First-principles data

When tricarbonyl(2,3-dimethylbutadiene)ruthenium adsorbed on a full inhibitor layer of acetylacetone (enol) (bound by Hacac + NH2* → C5H7O2* + NH3; 3.4 per nm²) on amorphous Si3N4 with 4.3 NH2 and 4.3 NH per nm² (1.16 nm² cell, gas at 10 Pa) is calculated with transition-state theory on r2SCAN+rVV10 (remark: not checked against measurements; one patch of a glass that a learned potential made; the slab has a lower form; with estimated vibrations), the log10 of the equilibrium fractional coverage by the intact molecule at 250 °C, ignoring reactions is -9.7.

We ran transition-state theory on r2SCAN+rVV10 on HfCl4 adsorbed on a full inhibitor layer of acetic acid (bound by AcOH → C2H3O* + O* + ½ H2; 3.9 per nm²), less one molecule per cell, on clean molybdenum (110) surface (1.54 nm² cell, gas at 10 Pa) (remark: not checked against measurements; with estimated vibrations) and found that its log10 of the equilibrium fractional coverage by the intact molecule at 250 °C, ignoring reactions is 0.0.

When HfI4 adsorbed on a full inhibitor layer of 3-hexyne (bound by hexyne → C6H9* + ½ H2; 2.7 per nm²), less one molecule per cell, on clean copper (111) surface (1.48 nm² cell, gas at 10 Pa) is calculated with transition-state theory on rev-vdW-DF2//r2SCAN+rVV10 (remark: not checked against measurements; the inhibitors move aside, over an unknown barrier; with estimated vibrations), the log10 of the equilibrium fractional coverage by the intact molecule at 250 °C, ignoring reactions is 0.0.

We ran transition-state theory on optB88-vdW//r2SCAN+rVV10 on dicarbonyl(cyclopentadienyl)(ethyl)ruthenium adsorbed on a full inhibitor layer of aniline (bound by aniline → C6H6N* + ½ H2; 1.9 per nm²), less one molecule per cell, on clean ruthenium (0001) surface (1.57 nm² cell, gas at 10 Pa) (remark: not checked against measurements; with estimated vibrations) and found that its log10 of the equilibrium fractional coverage by the intact molecule at 250 °C, ignoring reactions is 0.0.

When MoF6 adsorbed on a full inhibitor layer of pyridine (bound by pyridine → C5H4N* + ½ H2; 4.7 per nm²) on bare W(110) (1.48 nm² cell, gas at 10 Pa) is calculated with transition-state theory on rev-vdW-DF2//r2SCAN+rVV10 (remark: not checked against measurements; each molecule is taken to wait as the bound ion; the adsorbed precursor is ionized, so this holds only at about one per cell; with estimated vibrations), the log10 of the equilibrium fractional coverage by the intact molecule at 400 °C, ignoring reactions is 0.0.

When AlCl3 adsorbed on amorphous SiO<sub>2</sub> with 4.1 OH/nm² (1.45 nm² cell, gas at 10 Pa) is calculated with transition-state theory on rev-vdW-DF2//r2SCAN+rVV10 (remark: not checked against measurements; one patch of a glass that a learned potential made; the reference surface relaxed to a lower form; the slab has a lower form), the log10 of the equilibrium fractional coverage by the intact molecule at 250 °C, ignoring reactions is 0.0.

When H2 adsorbed on a full inhibitor layer of benzenethiol (bound by PhSH + OH* → C6H5S* + H2O; 2.7 per nm²) on amorphous Al2O3 with 7.2 OH per nm² (1.11 nm² cell, gas at 10 Pa) is calculated with transition-state theory on rev-vdW-DF2//r2SCAN+rVV10 (remark: r2SCAN+rVV10 missed its lab check on layers' densities and losses; includes a surface proton's move; one patch of a glass that a learned potential made; the reference surface relaxed to a lower form; the slab has a lower form), the log10 of the equilibrium fractional coverage by the intact molecule at 250 °C, ignoring reactions is -8.7.

When tricarbonyl(trimethylenemethane)ruthenium adsorbed on a full inhibitor layer of acetylacetone (enol) (bound by Hacac + OH* → C5H7O2* + H2O; 2.0 per nm²), less one molecule per cell, on amorphous TiO<sub>2</sub> with 4.1 OH/nm² (1.46 nm² cell, gas at 10 Pa) is calculated with transition-state theory on rev-vdW-DF2//r2SCAN+rVV10 (remark: not checked against measurements; one patch of a glass that a learned potential made; with estimated vibrations), the log10 of the equilibrium fractional coverage by the intact molecule at 250 °C, ignoring reactions is -8.5.

We ran transition-state theory on r2SCAN+rVV10 on MoO2Cl2 adsorbed on a full inhibitor layer of aniline (bound by aniline → C6H6N* + ½ H2; 4.5 per nm²) on bare TiN(100) (1.78 nm² cell, gas at 10 Pa) (remark: not checked against measurements; it binds more strongly between the inhibitors; its electronic state is in doubt; with estimated vibrations) and found that its log10 of the equilibrium fractional coverage by the intact molecule at 400 °C, ignoring reactions is -10.3.

We ran transition-state theory on rev-vdW-DF2//r2SCAN+rVV10 on bis(ethylcyclopentadienyl)ruthenium adsorbed on a full inhibitor layer of aniline (bound by aniline + OH* → C6H6N* + H2O; 3.9 per nm²) on amorphous Ta2O5 with 4.7 OH per nm² (1.27 nm² cell, gas at 10 Pa) (remark: not checked against measurements; one patch of a glass that a learned potential made; the slab has a lower form; with estimated vibrations) and found that its log10 of the equilibrium fractional coverage by the intact molecule at 250 °C, ignoring reactions is -9.0.

When hexafluoroacetylacetone (enol) adsorbed on amorphous HfO<sub>2</sub> with 6.7 OH/nm² (1.19 nm² cell, gas at 10 Pa) is calculated with transition-state theory on r2SCAN+rVV10 (remark: not checked against measurements; one patch of a glass that a learned potential made), the log10 of the equilibrium fractional coverage by the intact molecule at 250 °C, ignoring reactions is -3.4.